First-principles data

Within DFT-r2SCAN, Ca3Ag3AsP2 in P-6 (remark: doubtful: it includes the strain energy of another functional's geometry) is found to have an alloy formation enthalpy from the P-62m parent compounds CaAgAs and CaAgP of 3.357 meV per atom.